Calculated properties

crystal; space group; case; theory; result; experimental value
FeAu; P4/mmm; -; hybrid DFT (HSE06); theoretical Eg 0.00 eV; -
LaPtGe2Si; I4mm; -; DFT (r2SCAN); ΔEf -0.82 eV atom⁻¹; -
Mn3Rh; No. 115; [001]–[110] shear strain: +5.4%; TASK; "average DOS within approximately ±0.4 eV of the Fermi level 0.481 states/eV per atom; largest local magnetic moment (spin contribution) 3.750 Bohr magnetons"; unstrained Mn3Rh (phase not stated): ordered moment 3.6 μB (for Mn, 77 K, neutron diffraction)
TiPdSi2; P4/mmm; +1% biaxial strain in the (001) plane; DFT (r2SCAN); V/N 14.2 Å³/atom; -